Calculated properties

r²SCAN gives a (101̄1)-oriented surface of Fe₆V₇ (space group #166) (film thickness 4.0 Å) (remark: doubtful) a WF of 3.97 eV.
PBEsol+D3(BJ) predicts that a slab model of the (100) surface of AlZn₂Mg₂ (roughly 13 angstroms thick, using the ordered phase's crystallographic axes, outermost magnesium atoms replaced by lead) has a WF of 4.04 eV.
HSE12s predicts that a (110)-oriented surface of Al₅Sc₄Mg (space group #123) (film thickness 6.7 Å) has a WF of 3.98 eV.
r²SCAN gives the (010) surface of V3W2Mo3 (space group Immm) (6.5 Å film) a WF of 4.79 eV.
SCAN+rVV10 predicts that a slab model of the (111) surface of GaMg₃ (t ≈ 12 Å, outermost Ga atoms replaced with Al) has a WF of 3.82 eV.
HSE predicts that a (100)-oriented surface of GaCoGe (space group #129) (film thickness 3.9 Å) (remark: doubtful) has a WF of 4.55 eV.
HSE gives a (110)-oriented surface of InZnPt (space group #216) (film thickness 8.7 Å) a WF of 4.26 eV.
GGA-PBEsol gives a (100)-oriented surface of PdHf₂Si₂ (space group #71) (film thickness 7.6 Å) a WF of 4.09 eV.